Computed values

Crystal; Symmetry; Case; Theory; Remark; Result
bare Mo(110) slab; -; "HfCl4 adsorbed on a full inhibitor layer of trimethoxy(propyl)silane (bound by Si(nPr)(OMe)3 → SiC5H13O2* + CH2O* + ½ H2; 2.0 per nm²), 1.54 nm² periodic slab, gas held at 10 Pa"; transition-state theory on rev-vdW-DF2//r2SCAN+rVV10; "not checked against measurements; it binds more strongly between the inhibitors; with estimated vibrations"; log10 θeq of the intact molecule at 250 °C, neglecting reactions -9.3
MoSi₂; I4/mmm; isolated 1.17 nm thick (001) slab, 9 atomic layers thick, terminated on each side by Si 1.29 Å above the next Mo plane before relaxation, ordered top-side H adsorption at 9.7×10¹⁴ atoms/cm²; PBEsol on rescaled r2SCAN geometries; this method missed its lab check on elements' work functions; (Φ_top + Φ_bottom)/2 4.66 eV
diamond cubic Si; Fd-3m; B on Si's site, charge -1, no free-carrier scattering, 1e20 defects/cm³, 300 K, relaxation-time approximation; HSE06 (partly with r2SCAN force constants) + T-matrix and Boltzmann transport; the same calculation in r2SCAN missed its lab check on dopants that give free carriers; "phonon frequency at 50% thermal conductivity accumulation 2.1 THz; MFP at the 50% point of the phonon thermal conductivity accumulation function 1100 nm"
InP (110) surface, bare before adsorption, with 4.1 × 10¹⁴ H atoms/cm² adsorbed; -; removal of one surface atom as PH3(g), cell area 1.47 nm²; r2SCAN+rVV10; "not checked against measurements; an upper bound"; removal energy of the most easily removed site found, with surface species providing any ligands 1.54 eV